We ran MS0 on SnClF3 (space group Cmcm) (at 3 GPa) and found that its harmonic mean of the directional hole effective masses is 3.422 m₀.